GaN, (Mn_Ga–Cd_Ga) defect complex, charge 0, spin 3/2, about Cs symmetry, nucleus: N with 1 Mn at 1.79 Å, 2 Ga at 1.96 Å and 1 Cd at 2.26 Å, 1.79 Å from the atom with the most spin | r²SCAN on HSE06 geometries | e²Qq/h (¹⁴N) 1.06 MHz | N↑ − N↓ in the atom's Voronoi cell -0.060 electrons